First-principles data

According to r2SCAN+rVV10, monoclinic lithium ethanethiolate [P21/c] has a hole effective mass along a of 2.3 m0 and a m_h* (∥ b) of 3.6 m0.
According to r2SCAN, monoclinic Ag3F8 [P21/c] has a m_h* (∥ b) of 10 m0 and a hole band mass in a direction inclined at 6° to [001] of 29 m0.
According to r2SCAN, monoclinic Mg3Hf2ZrN6 [C2/m] has a m_h* (∥ b) of 0.80 m0, a hole effective mass along a of 0.81 m0 and an effective mass of holes along c* of 0.95 m0.
At the r2SCAN level, NaCuRhF6 [P42nm] shows an in-plane (ab) hole effective mass of 7.3 m0.
According to r2SCAN+rVV10, rhombohedral Ra2PCl [R-3m] has an in-plane (ab) hole effective mass of 5.0 m0 and a hole effective mass along the c axis of 15 m0.
At the r2SCAN+rVV10 level, triclinic C10H15CaNO9P2 [P-1] shows a hole effective mass m_h* at 5° from the (100) normal of 10 m0 and a m_h* (9° from b) of 35 m0.
At the r2SCAN level, monoclinic Pb2(SeO4)F2 [C2/c] shows a hole effective mass along the c axis of 0.82 m0 and a m_h* (∥ b) of 0.99 m0.
At the r2SCAN+U+rVV10 level, orthorhombic FeH2Cl2 [Cccm] shows a hole effective mass along a of 2.8 m0, a hole effective mass along the c axis of 5.3 m0 and a m_h* (∥ b) of 25 m0.
According to r2SCAN+rVV10, TlOBr [Pmmn] has a hole effective mass along a of 0.74 m0, a m_h* (∥ b) of 2.2 m0 and a hole effective mass along the c axis of 5.8 m0.
At the r2SCAN level, RbKCO3 [C2/c] shows a hole effective mass at 7° from the a axis of 4.5 m0 and a m_h* (∥ b) of 5.5 m0.
At the r2SCAN+rVV10 level, hexagonal NaBaBi [P-62m] shows an in-plane (ab) hole effective mass of 0.87 m0 and a hole effective mass along the c axis of 0.14 m0.
At the r2SCAN level, orthorhombic PdGeS [Pca21] shows a hole effective mass along a of 0.35 m0, a m_h* (∥ b) of 0.37 m0 and a hole effective mass along the c axis of 0.70 m0.
At the r2SCAN+rVV10 level, C16H10AgF6N4O2Sb [P-1] shows a m_h* (8° from b) of 32 m0.
At the r2SCAN level, monoclinic AgPdF4 [P21/c] shows a hole effective mass m_h* at 14° to the [101] axis of 2.0 m0, a m_h* (∥ b) of 4.7 m0 and a hole effective mass m_h* at 12° to the [10−1] axis of 7.9 m0.
At the r2SCAN+rVV10 level, monoclinic CaSnI4 [P2/m] shows a m_h at 18° to the (001) plane normal of 0.57 m0, a m_h* (∥ b) of 2.0 m0 and a hole effective mass at 18° from the a axis of 3.0 m0.
At the r2SCAN+U level, Zn2Mn3O8 [C2/m] shows a m_h* (∥ b) of 1.5 m0, a hole effective mass m_h* at 8° from the (100) normal of 2.9 m0 and a hole band mass in a direction inclined at 8° to [001] of 15 m0.
According to r2SCAN, hexagonal La3MnAlS7 [P63] has an in-plane (ab) hole effective mass of 5.2 m0 and a hole effective mass along the c axis of 5.2 m0.
At the r2SCAN level, monoclinic CsPdP2O7 [C2] shows a hole effective mass along a of 10 m0 and a m_h* (∥ b) of 22 m0.
According to r2SCAN+rVV10, monoclinic Cs2RbPaSe4 [P2/m] has a m_h* (∥ b) of 0.94 m0, a hole band mass in a direction inclined at 15° to [001] of 1.0 m0 and a hole effective mass m_h* at 15° from the (100) normal of 1.7 m0.
At the r2SCAN+rVV10 level, rhombohedral BaSr8As6 [R-3] shows an in-plane (ab) hole effective mass of 1.8 m0 and a hole effective mass along the c axis of 0.20 m0.
At the r2SCAN+U level, CuCoF5 [C2/c] shows a hole effective mass along the c axis of 3.7 m0, a m_h* normal to the bc plane of 14 m0 and a m_h* (∥ b) of 36 m0.
According to r2SCAN+rVV10, monoclinic C14H13PS [P21] has a m_h* (∥ b) of 6.3 m0 and a hole effective mass at 7° from the a axis of 16 m0.
According to r2SCAN, orthorhombic tungsten trioxide [Pbcm] has a m_h* (∥ b) of 0.89 m0 and a hole effective mass along the c axis of 1.3 m0.
According to r2SCAN, Cu2TiSe3 [C2/m] has a m_h* (∥ b) of 0.35 m0, a m_h at 7° to the (001) plane normal of 0.98 m0 and a hole effective mass at 7° from the a axis of 1.7 m0.